Calculations on Hg₂MgO₆Zn₃ in #6 with r2SCAN+D3(BJ)-ATM yield an energy of mixing from Zn2HgO3 and Mg2HgO3 in the R-3m structure of -0.767 meV/atom.